Calculated properties

| formula | symmetry | case | theory | acoustic scattering fraction of the p-type resistivity ρ_ac/ρ (nearest 5%) [%] | hole DOS effective mass from the HSE06 band structure [m_e] |
|---|---|---|---|---|---|
| Hg2GeSe4 | I-4 | carriers: holes | PBEsol, with HSE06's band energies | 5 | 0.57 |
| CdBe3Se4 | I-42m, #121 | carriers: holes | PBEsol, with HSE06's band energies | 0.00 | 0.45 |
| BeGeN2 | P-4m2 | carriers: holes | PBEsol, with HSE06's band energies | 15 | 0.91 |
| Ga2AlP3 | P63mc, #186 | carriers: holes | PBEsol, with HSE06's band energies | 10 | 0.78 |